Calculated properties

monoclinic Au$_2$Ag$_2$AsP$_3$O$_8$ [Pm] by rev-vdW-DF2 -> energy of mixing from AgAuP2O4 and AgAuAs2O4 in the Pm structure 15.56 meV/atom
tetragonal MgLa$_2$P$_2$ (magnesium lanthanum phosphide) [P4/mbm] by r²SCAN -> density of states within about 0.2 eV of the Fermi level 0.169 states/eV per atom
monoclinic Mo$_3$Se$_4$Te$_2$ [Cm] by optB86b-vdW -> calculated band gap 0.8 eV
PtCu3 [Pm-3m], Fe substituting for Pt, 25% Fe by GGA-PBEsol -> lattice constant a 3.648 Å, mean distance from the doped site to its 12 nearest neighbours 2.547 Å, change in volume per atom -1.478 %
tetragonal U$_2$PN$_2$ [I4/mmm] by SevenNet-l3i5 (machine-learned potential) -> bulk modulus 101 GPa
tetragonal Hf$_4$TiC$_5$ (hafnium titanium carbide) [I4/m], (100) face, 14.4-Å-thick slab by SG4 -> work function 3.6 eV
hexagonal Mg-Ru-In compound Mg$_2$RuIn(0001) surface [P6$_3$/mmc], 12.5-Å-thick slab by HSE (remark: doubtful: it includes the strain energy of another functional's geometry) -> surface energy 1.0 J/m2
orthorhombic Rh$_2$B (rhodium boride) [Pnma], (010) face, 5.7-Å-thick slab by r2SCAN+D3(BJ) -> calculated band gap 0.0 eV
orthorhombic Ag$_2$CrGaF$_8$ (silver chromium gallium fluoride) [Cmmm] by HISS -> largest spin moment on one atom 2.562 μB
Sr2Pt4Ga3Bi [C222], neutral Ga vacancy (4-fold site), 30-atom cell by r2SCAN+SOC -> density of states within about 0.4 eV of the Fermi level 0.450 states/eV per atom
rhombohedral Pt-Pd-Ni compound PtPdNi$_2$(11$\bar{2}$0) surface [R$\bar{3}$m], 4.0-Å-thick slab by GGA-PBEsol -> net moment 0.6 μB/atom
tetragonal RuCaAsF(100) surface [P4/nmm], 12.1-Å-thick slab by GGA-PBEsol -> density of states within about 0.2 eV of the Fermi level 0.311 states/eV per atom
tetragonal ScPd$_5$S (scandium palladium sulfide) [P4/mmm], V$_{S}^{0}$, 28-atom simulation cell by r2SCAN+rVV10+SOC -> density of states within about 0.4 eV of the Fermi level 0.348 states/eV per atom
Sn4CdHg3Se8 [R3m] by BEEF-vdW -> energy of mixing from SnHgSe2 and SnCdSe2 in the R3m structure 0.627 meV/atom
tetragonal Sr-Rh-Sn-Bi compound Sr$_2$Rh$_4$Sn$_3$Bi [P$\bar{4}$m2], V$_{Sn}^{0}$ (4-fold site), supercell size: 30 atoms, reference: pure elements by HSE (remark: doubtful: it includes the strain energy of another functional's geometry) -> defect formation energy 1.9 eV
La3RhSe2 [I4/mmm], (100) surface, 8.5 Å film by GGA-PBEsol -> surface energy 1.0 J/m2
orthorhombic BiGaO$_3$ (bismuth gallium oxide) [Pnma], (001) face, 10.8-Å-thick slab by r²SCAN (remark: doubtful: the cells may differ in a second way, such as a distortion that only some of them made, so their differences needn't come from the stated change) -> electron affinity 2.1 eV
Zn2InPN4 [Pmn21], Fe substituting for Zn, 1 in 8 by r2SCAN+rVV10 -> net spin moment of the cell 4 μB, largest spin moment on one atom 3.275 μB
cubic LiScIrSb (lithium scandium iridium antimonide) [F$\bar{4}$3m] by BLYP -> mean electron mass 0.35 m_e
tetragonal Pd-Al compound PdAl$_5$ [I4/mcm], Ni$_{Pd}$, 1 of 8 replaced by GGA-PBEsol -> density of states within about 0.4 eV of the Fermi level 0.278 states/eV per atom
Ti4V3C3N4 [R3m], Sn substituting for Ti (site 1 of 4), 8.33% Sn by BEEF-vdW (remark: doubtful: the cells may differ in a second way, such as a distortion that only some of them made, so their differences needn't come from the stated change) -> density of states within about 0.4 eV of the Fermi level 0.476 states/eV per atom
tetragonal Al$_4$InPSb$_4$(100) surface [I$\bar{4}$], 9.6-Å-thick slab by r²SCAN -> electron affinity 4.4 eV
hexagonal MoSTe [P$\bar{6}$m2], P$_{S}$, 1 of 8 replaced by r2SCAN+rVV10 -> calculated gap between filled and empty levels 0.000 eV
cubic TiRuFeGe (titanium ruthenium iron germanide) [F$\bar{4}$3m], (110) face, 6.2-Å-thick slab by r²SCAN (remark: doubtful) -> net moment 0.4 μB/atom
Nb-Au compound NbAu$_4$, (0001) film, approximately 12 Å thick, {111} in cubic notation, with nickel replacing the outermost gold by r²SCAN (remark: doubtful) -> work function 4.3 eV
monoclinic TaVB$_2$ (tantalum vanadium boride) [Pm] by TASK -> density of states within about 0.4 eV of the Fermi level 0.251 states/eV per atom
monoclinic Sc-Pt-Ga-Al compound Sc$_2$Pt$_2$Ga$_3$Al [Cm], V$_{Sc}^{0}$ (next to 3 Al, 7 Ga and 3 Pt), supercell size: 32 atoms, reference: pure elements by GGA-PBEsol -> defect formation energy 3.4 eV
hexagonal MgB$_2$ by AM05 -> density of states within about 0.4 eV of the Fermi level 0.220 states/eV per atom
tetragonal SrAuP (strontium gold phosphide) [I$\bar{4}$m2], (100) face, 6.4-Å-thick slab by r²SCAN -> density of states within about 0.2 eV of the Fermi level 0.566 states/eV per atom
orthorhombic CdHg$_4$Te$_5$ (cadmium mercury telluride) [Imm2], (100) face, 9.2-Å-thick slab by HLE16 -> ionization energy 6.5 eV
hexagonal Nb-Co-Sn compound Nb$_2$Co$_3$Sn(10$\bar{1}$0) surface [P6$_3$/mmc], 12.9-Å-thick slab by GGA-PBEsol -> density of states within about 0.2 eV of the Fermi level 1.299 states/eV per atom
triclinic Ba-Mg-Ga compound BaMg$_3$Ga$_2$ [P$\bar{1}$], V$_{Mg}^{0}$ (next to 4 Ga and 5 Mg), 36-atom simulation cell by AM05 -> density of states within about 0.4 eV of the Fermi level 0.516 states/eV per atom